Computed values

Ag$_4$AuSc$_5$ (space group P4/mmm, No. 123) by r²SCAN (remark: metallic, and in good metals electrons carry most of the heat) -> ratio of bulk to shear moduli (K/G) 2.58, v$_l$ 4.46 km s⁻¹, v$_t$ 2.25 km s⁻¹, Debye-averaged speed of sound 2.53 km s⁻¹, θ$_{Debye}$ 278 K, amorphous limit of the lattice thermal conductivity 0.68 W/(m K)
CrMn$_2$O$_5$ (space group P2/c, No. 13) by r2SCAN+U -> ratio of bulk to shear moduli (K/G) 2.02, v$_l$ 8.08 km s⁻¹, v$_t$ 4.41 km s⁻¹, Debye-averaged speed of sound 4.92 km s⁻¹, θ$_{Debye}$ 680 K, amorphous limit of the lattice thermal conductivity 2.0 W/(m K)
Ba2PdBi3 (space group Pmm2) by r2SCAN+rVV10 (remark: metallic, and in good metals electrons carry most of the heat) -> ratio of bulk to shear moduli (K/G) 3.78, v$_l$ 2.58 km s⁻¹, v$_t$ 1.14 km s⁻¹, Debye-averaged speed of sound 1.29 km s⁻¹, θ$_{Debye}$ 117 K, amorphous limit of the lattice thermal conductivity 0.25 W/(m K)
CaAg2P4O12 (space group P4/nbm) by r²SCAN -> ratio of bulk to shear moduli (K/G) 2.69, v$_l$ 5.62 km s⁻¹, v$_t$ 2.80 km s⁻¹, Debye-averaged speed of sound 3.14 km s⁻¹, θ$_{Debye}$ 401 K, amorphous limit of the lattice thermal conductivity 1.1 W/(m K)
CaMg$_2$Sn$_2$ (space group I4/mmm, No. 139) by r²SCAN (remark: metallic, and in good metals electrons carry most of the heat) -> ratio of bulk to shear moduli (K/G) 4.71, v$_l$ 3.74 km s⁻¹, v$_t$ 1.52 km s⁻¹, Debye-averaged speed of sound 1.72 km s⁻¹, θ$_{Debye}$ 171 K, amorphous limit of the lattice thermal conductivity 0.42 W/(m K)
Mg$_3$TiZn$_8$ (space group P3m1, No. 156) by r²SCAN (remark: metallic, and in good metals electrons carry most of the heat) -> ratio of bulk to shear moduli (K/G) 1.63, v$_l$ 5.16 km s⁻¹, v$_t$ 3.00 km s⁻¹, Debye-averaged speed of sound 3.32 km s⁻¹, θ$_{Debye}$ 395 K, amorphous limit of the lattice thermal conductivity 0.99 W/(m K)
MgZrAg2 (space group Fm-3m) by r²SCAN (remark: metallic, and in good metals electrons carry most of the heat) -> ratio of bulk to shear moduli (K/G) 2.70, v$_l$ 4.54 km s⁻¹, v$_t$ 2.26 km s⁻¹, Debye-averaged speed of sound 2.54 km s⁻¹, θ$_{Debye}$ 283 K, amorphous limit of the lattice thermal conductivity 0.71 W/(m K)
CaLa4Cu6S10 (space group P-1) by r²SCAN -> ratio of bulk to shear moduli (K/G) 1.95, v$_l$ 4.99 km s⁻¹, v$_t$ 2.75 km s⁻¹, Debye-averaged speed of sound 3.07 km s⁻¹, θ$_{Debye}$ 337 K, amorphous limit of the lattice thermal conductivity 0.80 W/(m K)